DFT results

- monoclinic MnFeSe$_{2}$F$_{2}$ (space group Pm, #6): TM calculated band gap 0.0 eV
- tetragonal Cr$_{3}$Ru (space group P4/mmm, #123), (110) face, slab thickness = 4.0 Å: r2SCAN+rVV10 (remark: doubtful) calculated band gap 0.0 eV [measured: bulk Cr3Ru (Cr3Si type, Pm-3n): band gap 0 eV (a metal, no gap)]
- tetragonal Pd$_{4}$Ag$_{3}$ (space group I4/mmm, #139), (101) face, slab thickness = 8.3 Å: hybrid DFT (HSE06) calculated band gap 0.0 eV
- Zr3As2 (space group Pnma), (100) surface, 10.5 Å film: DFT (r2SCAN) calculated band gap 0.0 eV